| compound | space group | system | theory | result |
|---|---|---|---|---|
| Zr₃Mo₂N₅ | R-3m | - | optB88-vdW | N(E) within ~0.2 eV of EF 0.492 states/eV per atom |
| rock-salt ZrN | - | +1% uniaxial strain along [110] | PW91 | N(E) within ~0.2 eV of EF 0.336 states/eV per atom; average band velocity magnitude at EF 10.12 10⁵ m/s; strain-induced change in total energy 1.088 meV atom⁻¹; stress along the uniaxial loading direction (positive for tension) 3.075 GPa |
| TiTaSi₂ | P-6m2 | - | WC | N(E) within ~0.2 eV of EF 0.417 states/eV per atom; average band velocity magnitude at EF 6.590 10⁵ m/s |
| Ni2GeSi2 | I4/mmm | - | GGA-PBE | N(E) within ~0.2 eV of EF 0.464 states/eV per atom |
| Zr₃Ag₃Hg₂ | Pmm2 | - | r²SCAN | N(E) within ~0.2 eV of EF 0.549 states/eV per atom |
| AgBiPCl | Pm | at 1.5 GPa | LAK | N(E) within ~0.2 eV of EF 0.195 states/eV per atom |
| CoNi₂Cu | C2/m | -1% biaxial strain in the (001) plane | LDA | N(E) within ~0.2 eV of EF 1.091 states/eV per atom; average band velocity magnitude at EF 2.528 10⁵ m/s; spin polarization P close to the Fermi level -67.46 %; largest single-site spin moment (m_max) 1.559 μB |
| PbSi₂CGe₂ | P3m1 | - | LDA | N(E) within ~0.2 eV of EF 0.280 states/eV per atom |